{"formula": "rhombohedral intermetallic ZrIrNiSn", "sg": "R3m, No. 160", "case": "-1.2% axial strain in the [11-20] direction", "xc": "PBEsol", "atomic volume [Å³/atom]": 16.4}